[r2SCAN+rVV10] hydroxylated bixbyite In2O3(111), with 3.4 bridging OH per nm², reaction O-InMe2* + OH → O-InMe(OH)* + Me (ligand's substitution by a radical; following O-H* + InMe3 → O-InMe2* + CH4; the grafted In is bonded to one O and one OH of the surface), 1.78 nm² cell: qB(reacting In, TS) = 1.52 e, qB(reacting C, TS) = -0.26 e, qB(reacting O, TS) = -1.22 e